Relaxed structures from a DFT study of Ru(EtCp)2 adsorbed on a free monolayer of h-BN

They can include metastable forms and reference structures, such as a clean host or a free molecule. Learned potentials proposed many of the starting structures, and made any amorphous part.

A slab (B25C14H18N25Ru), relaxed in r2SCAN+rVV10 with the first atom held:
83
Lattice="12.5026 0 0 -6.2513 10.8276 0 0 0 24" pbc="T T F"
B 0 1.444 5.028
N 3.751 5.053 4.943
N 6.253 5.053 4.924
B 5.002 5.773 4.932
B 7.502 5.776 4.943
N 5.002 7.218 4.947
N 7.502 7.219 4.95
N 1.251 0.722 5.032
N 3.751 0.722 5.035
N 6.252 0.722 5.035
N 8.752 0.722 5.031
N 11.253 0.722 5.03
B 2.501 1.444 5.029
B 5.001 1.444 5.019
B 7.502 1.444 5.021
B 10.002 1.444 5.027
N 0 2.888 5.023
N 2.502 2.888 5.014
N 5.002 2.887 4.984
N 7.502 2.888 4.988
N 10.002 2.888 5.016
B -1.25 3.61 5.018
B 1.25 3.61 5.01
B 3.752 3.61 4.98
B 6.251 3.609 4.963
B 8.752 3.609 4.992
N -1.25 5.053 5.012
N 1.251 5.053 4.998
N 8.752 5.053 4.975
B -2.499 5.775 4.996
B 0.001 5.775 5.012
B 2.501 5.775 4.973
N -2.5 7.218 5.002
N 0.001 7.219 5.019
N 2.501 7.219 4.98
B -3.75 7.94 4.993
B -1.25 7.94 5.023
B 1.251 7.94 5.014
B 3.75 7.941 4.975
B 6.252 7.941 4.966
N -3.75 9.384 5.021
N -1.25 9.384 5.037
N 1.251 9.384 5.031
N 3.751 9.384 5.008
N 6.252 9.384 5.006
B -5 10.106 5.022
B -2.5 10.106 5.035
B 0.001 10.106 5.039
B 2.501 10.106 5.026
B 5.001 10.106 5.017
H 4.156 6.466 7.282
H 7.255 4.477 7.395
H 2.814 4.14 7.657
H 8.827 6.296 7.701
H 5.92 2.218 8.006
H 7.257 7.054 7.958
C 3.868 6.037 8.228
C 6.986 4.152 8.387
C 3.159 4.813 8.428
C 8.232 6.87 8.415
H 3.357 9.083 8.494
H -3.773 7.829 8.564
C 6.278 2.955 8.711
H 5.594 8.106 9.05
Ru 5.116 4.676 9.383
C 4.136 6.627 9.504
C 3.741 9.101 9.517
C 7.287 4.851 9.6
C 8.078 6.116 9.73
C 4.75 7.97 9.732
H 4.198 10.077 9.69
C 2.985 4.636 9.835
C 6.134 2.902 10.13
H 9.073 5.873 10.124
H 2.889 8.999 10.193
H 2.488 3.807 10.313
C 3.584 5.753 10.495
H 7.604 6.757 10.478
H 5.646 2.12 10.692
C 6.752 4.07 10.676
H 5.155 8.017 10.747
H 3.618 5.916 11.562
H 6.816 4.321 11.725

A slab (B25C14H18N25Ru), relaxed in r2SCAN+rVV10 with the first atom held:
83
Lattice="12.5026 0 0 -6.2513 10.8276 0 0 0 24" pbc="T T F"
B 0 1.444 5.028
N 1.249 0.721 5.029
N 11.251 0.721 5.048
B 2.5 1.446 5.039
N -0.001 2.887 5.044
N 2.5 2.887 5.018
N 3.75 0.721 5.06
N 6.25 0.722 5.105
N 8.751 0.721 5.101
B 4.999 1.444 5.077
B 7.5 1.443 5.105
B 10.001 1.443 5.079
N 5 2.887 5.067
N 7.5 2.887 5.108
N 10.001 2.887 5.094
B -1.25 3.608 5.083
B 1.252 3.608 5.053
B 3.748 3.608 5.06
B 6.249 3.608 5.096
B 8.751 3.608 5.111
N -1.251 5.052 5.113
N 1.249 5.052 5.082
N 3.75 5.053 5.08
N 6.25 5.052 5.114
N 8.751 5.052 5.126
B -2.501 5.774 5.126
B 0 5.773 5.108
B 2.5 5.773 5.094
B 4.999 5.773 5.105
B 7.5 5.774 5.125
N -2.502 7.218 5.131
N -0.001 7.218 5.127
N 2.5 7.217 5.12
N 5 7.218 5.118
N 7.5 7.218 5.126
B -3.752 7.94 5.12
B -1.251 7.94 5.127
B 1.249 7.939 5.124
B 3.75 7.939 5.115
B 6.25 7.94 5.113
N -3.752 9.384 5.098
N -1.251 9.384 5.118
N 1.249 9.383 5.124
N 3.75 9.383 5.106
N 6.25 9.384 5.088
B -5.002 10.107 5.069
B -2.501 10.107 5.091
B -0.001 10.106 5.116
B 2.499 10.105 5.109
B 5 10.105 5.078
H -0.127 1.082 7.512
H -4.732 10.086 7.932
H 4.723 3.119 8.135
C 3.653 3.005 8.229
H 3.387 0.784 8.254
C 2.942 1.767 8.29
C 2.698 4.064 8.305
H 2.917 5.121 8.277
C 1.541 2.049 8.409
C 1.401 3.476 8.417
C 0.421 1.056 8.461
H 0.466 4.013 8.484
C -5.377 10.456 8.734
H 6.27 9.783 8.805
H -0.299 1.371 9.223
H -4.813 10.397 9.668
Ru 2.606 2.877 10.132
H -0.748 3.039 10.813
H 0.251 0.817 11.591
H 4.994 2.394 11.746
C -0.868 2.649 11.827
C 3.942 2.616 11.835
H 2.998 0.585 11.898
C 2.884 1.659 11.913
H 10.684 2.118 11.882
C 3.358 3.917 11.894
H 3.891 4.855 11.858
C 1.639 2.359 12.023
C 1.943 3.76 12.01
H 1.225 4.562 12.075
C 0.291 1.731 12.193
H -0.926 3.502 12.505
H 0.179 1.408 13.236
